First-principles data

GFN1-xTB (tight binding) gives BiTe in P63/mmc an energy relative to the rocksalt structure of 310.3 meV/atom.